Q: What does DFT-r2SCAN give for a (110)-oriented surface of indium monosulfide [Pnnm, No. 58] (remark: perhaps lowered by a distortion)?
A: The surface energy is 0.48 J/m2.

Q: What does DFT-r2SCAN give for a (10-12)-oriented surface of TiSrTeO6 [P312, No. 149]?
A: The surface energy is 0.97 J/m2.